Relaxed structures from a DFT study of the aqueous cleavage of the Si-O bond of Si(CH3)2(CH2OC(O)(C(CH3)(=CH2)))-OCH2CH3 by acid hydrolysis with H3O⁺; 3 further explicit waters

They can include metastable forms and fragments. Learned potentials proposed many of the starting structures.

The reactants' complex (9 C, 27 H, 7 O and 1 Si atoms, charge +1, singlet), relaxed in B3LYP-D4 in a continuum of water:
44
pbc="F F F"
C 2.14 -0.901 3.66
C 1.554 0.13 3.026
C 0.769 1.206 3.725
C 1.665 0.182 1.538
O 2.32 -0.598 0.856
O 0.941 1.167 1.016
C 0.789 1.27 -0.421
Si -0.552 0.08 -1.052
C -0.021 -1.667 -1.308
C -1.53 0.843 -2.417
O -1.616 -0.037 0.33
C -2.405 1.081 0.875
C -3.876 0.85 0.627
O 0.197 -1.316 -4.96
O -1.276 -1.81 2.009
O 1.937 0.352 -3.6
O 3.406 -0.976 -1.693
H 2.074 -0.998 4.747
H 2.692 -1.666 3.11
H 0.779 1.042 4.812
H -0.277 1.218 3.381
H 1.187 2.203 3.515
H 0.474 2.309 -0.592
H 1.754 1.118 -0.923
H 0.423 -2.095 -0.398
H 0.729 -1.71 -2.111
H -0.885 -2.282 -1.607
H -1.992 1.789 -2.095
H -0.868 1.057 -3.27
H -2.323 0.158 -2.756
H -2.157 1.127 1.944
H -2.038 1.995 0.392
H -4.448 1.686 1.059
H -4.091 0.8 -0.451
H -4.213 -0.084 1.103
H -0.408 -1.672 -4.293
H 0.816 -0.74 -4.449
H -1.475 -0.817 1.06
H -2.052 -1.899 2.587
H -0.534 -1.589 2.599
H 2.499 -0.11 -2.93
H 2.563 0.766 -4.213
H 4.321 -0.664 -1.621
H 3.008 -0.798 -0.813
